Computed values

Calculations on the band of the antisymmetric C-H stretch of CH3 bonded to C (4 modes per cell) at the reacting site before the step O-H* + (O)2Hf(NEtMe)2* → (O)3Hf(NEtMe)* + HNEtMe (earlier: Hf(NEtMe)4 binds at O-H and loses NEtMe as HNEtMe, then the grafted group loses NEtMe as HNEtMe to another O-H) on amorphous SiO2 surface model (OH coverage = 4.1 nm⁻²) (1.5 nm² cell) with rev-vdW-DF2 (remark: not checked against measurements; one small patch, and a learned potential made the glass) yield an infrared intensity I⊥ (per cell, field perpendicular to the surface plane) of 9.0 km/mol.